compound; case; method; remark; result
gas-phase reaction TiF4(AsH3) → TiF4 + AsH3; -; ωB97M(2)//PBE0-D3(BJ); not checked against measurements; BDE at 298 K 12.9 kJ mol⁻¹
gas-phase reaction Nb(NtBu)(NEtMe)3 → Nb(NtBu)(NEtMe)2 + NEtMe; -; PBE0-D3(BJ); not checked against measurements; "BDE at 298 K 339.6 kJ mol⁻¹; ΔS_rxn at 298 K and 1 bar 210 J/(mol K)"
gas-phase reaction GeH2(NH2Me) → GeH2 + MeNH2; -; CCSD(T)//PBE0-D3(BJ); not checked against measurements; BDE at 298 K 107.5 kJ mol⁻¹
gas-phase reaction ZnMe(OSiH3) → ZnMe + OSiH3; -; ωB97M(2)//PBE0-D3(BJ); not checked against measurements; BDE at 298 K 462.7 kJ mol⁻¹
the gas-phase reaction Zr(NMe2)3(OtBu) → Zr(NMe2)2(OtBu) + NMe2; -; ωB97M-V//PBE0-D3(BJ); not checked against measurements; "BDE at 298 K 366.8 kJ mol⁻¹; reaction Gibbs energy, ΔrG, at T = 298 K and p = 1 bar 309 kJ mol⁻¹; reaction Gibbs energy, ΔrG, at T = 500 K and p = 1 bar 268 kJ mol⁻¹; reaction Gibbs energy, ΔrG, at T = 700 K and p = 1 bar 228 kJ mol⁻¹"
gas-phase reaction Zr(CH2tBu)(NMe2)3 → Zr(NMe2)3 + CH2tBu; -; ωB97M(2)//PBE0-D3(BJ); not checked against measurements; BDE at 298 K 298.4 kJ mol⁻¹
gas-phase reaction WPhCl5 → WCl5 + Ph; -; ωB97M(2)//PBE0-D3(BJ); "not checked against measurements; spin-orbit coupling is treated only roughly"; BDE at 298 K 148.4 kJ mol⁻¹
gas-phase reaction BH3(py) → BH3 + pyridine; py: pyridine; PBE0-D3(BJ); this method missed its lab check; "BDE at 298 K 152.2 kJ mol⁻¹; ΔS_rxn at 298 K and 1 bar 139 J/(mol K)"
gas-phase reaction Mo(EtCp)2H2 → Mo(EtCp)H2 + EtCp; -; CCSD(T)//PBE0-D3(BJ); "not checked against measurements; a ground state's spin is unsure"; BDE at 298 K 522.6 kJ mol⁻¹
gas-phase reaction PH2(OH) → PH2 + OH; -; PBE0-D3(BJ); not checked against measurements; "BDE at 298 K 359.8 kJ mol⁻¹; ΔS_rxn at 298 K and 1 bar 145 J/(mol K)"
gas-phase reaction Zr(NMe2)3(OH) → Zr(NMe2)3 + OH; -; CCSD(T)//PBE0-D3(BJ); not checked against measurements; BDE at 298 K 528.6 kJ mol⁻¹
gas-phase reaction Hf(SiMe3)4 → Hf(SiMe3)3 + SiMe3; -; PBE0-D3(BJ); not checked against measurements; "BDE at 298 K 253.2 kJ mol⁻¹; ΔS_rxn at 298 K and 1 bar 189 J/(mol K)"
gas-phase reaction RuF3 → RuF2 + F; -; ωB97M(2)//PBE0-D3(BJ); "not checked against measurements; spin-orbit coupling is treated only roughly"; BDE at 298 K 315.7 kJ mol⁻¹
the gas-phase reaction WF6(OMe2) → WF6 + Me2O; -; PBE0-D3(BJ); "this method missed its lab check; a ligand is only loosely held"; "BDE at 298 K 7.5 kJ mol⁻¹; ΔS_rxn at 298 K and 1 bar 112 J/(mol K)"
gas-phase reaction Hf(OMe)4 → Hf(OMe)3 + OMe; -; ωB97M(2)//PBE0-D3(BJ); not checked against measurements; BDE at 298 K 484.6 kJ mol⁻¹
gas-phase reaction Nb(OEt)5 → Nb(OEt)4 + OEt; -; ωB97M(2)//PBE0-D3(BJ); not checked against measurements; BDE at 298 K 389.3 kJ mol⁻¹
gas-phase reaction Ba(NMe2)2 → Ba(NMe2) + NMe2; -; PBE0-D3(BJ); not checked against measurements; "BDE at 298 K 247.8 kJ mol⁻¹; ΔS_rxn at 298 K and 1 bar 171 J/(mol K)"
gas-phase reaction Sn(NMe2)3(OiPr) → Sn(NMe2)3 + OiPr; -; CCSD(T)//PBE0-D3(BJ); not checked against measurements; BDE at 298 K 325.1 kJ mol⁻¹
gas-phase reaction La(mmp)3 → La(mmp)2 + mmp; mmp: 1-methoxy-2-methyl-2-propoxo; ωB97M-V//PBE0-D3(BJ); "not checked against measurements; the functionals disagree widely"; "BDE at 298 K 535.5 kJ mol⁻¹; reaction Gibbs energy, ΔrG, at T = 298 K and p = 1 bar 473 kJ mol⁻¹; reaction Gibbs energy, ΔrG, at T = 500 K and p = 1 bar 428 kJ mol⁻¹; reaction Gibbs energy, ΔrG, at T = 700 K and p = 1 bar 384 kJ mol⁻¹"
gas-phase reaction PCl5 → PCl4 + Cl; -; CCSD(T)//PBE0-D3(BJ); -; BDE at 298 K 230.7 kJ mol⁻¹
gas-phase reaction WBr3 → WBr2 + Br; -; PBE0-D3(BJ); a ground state's spin is unsure; "BDE at 298 K 363.6 kJ mol⁻¹; ΔS_rxn at 298 K and 1 bar 138 J/(mol K)"
gas-phase reaction Mn(MeCp)(CO)3 → Mn(CO)3 + MeCp; -; PBE0-D3(BJ); "not checked against measurements; a ground state's spin is unsure"; "BDE at 298 K 430.4 kJ mol⁻¹; ΔS_rxn at 298 K and 1 bar 244 J/(mol K)"
gas-phase reaction WF(OH)5 → W(OH)5 + F; -; ωB97M(2)//PBE0-D3(BJ); -; BDE at 298 K 432.9 kJ mol⁻¹
gas-phase reaction Si(NMe2)2(OiPr)2 → Si(NMe2)2(OiPr) + OiPr; -; CCSD(T)//PBE0-D3(BJ); not checked against measurements; BDE at 298 K 527.3 kJ mol⁻¹
gas-phase reaction AlBr3(NH3) → AlBr3 + NH3; -; ωB97M(2)//PBE0-D3(BJ); this method missed its lab check; BDE at 298 K 151.1 kJ mol⁻¹
gas-phase reaction Sc(OAc)3 → Sc(OAc)2 + OAc; -; ωB97M(2)//PBE0-D3(BJ); not checked against measurements; BDE at 298 K 568.1 kJ mol⁻¹
gas-phase reaction Ni(allyl)(hfac) → Ni(hfac) + allyl; hfac: hexafluoroacetylacetonato; CCSD(T)//PBE0-D3(BJ); "not checked against measurements; the program warned about an electronic state"; BDE at 298 K 297.6 kJ mol⁻¹
gas-phase reaction CBr3 → CBr2 + Br; -; ωB97M(2)//PBE0-D3(BJ); -; BDE at 298 K 227.7 kJ mol⁻¹
gas-phase reaction Ga(MeCp)3 → Ga(MeCp)2 + MeCp; -; CCSD(T)//PBE0-D3(BJ); not checked against measurements; BDE at 298 K 249.1 kJ mol⁻¹
the gas-phase reaction MoCl2(OiPr)3 → MoCl(OiPr)3 + Cl; -; PBE0-D3(BJ); -; "BDE at 298 K 290.3 kJ mol⁻¹; ΔS_rxn at 298 K and 1 bar 134 J/(mol K)"
gas-phase reaction AsMe2(OSiMe3) → AsMe2 + OSiMe3; -; PBE0-D3(BJ); not checked against measurements; "BDE at 298 K 350.1 kJ mol⁻¹; ΔS_rxn at 298 K and 1 bar 174 J/(mol K)"
gas-phase reaction GaCl3(SMe2) → GaCl3 + Me2S; -; PBE0-D3(BJ); this method missed its lab check; "BDE at 298 K 115.4 kJ mol⁻¹; ΔS_rxn at 298 K and 1 bar 155 J/(mol K)"